First-principles data

Within r²SCAN+rVV10, Li2PdF4 in P21/c (remark: or more) is found to have an electron mass in the heaviest direction of 50 mₑ.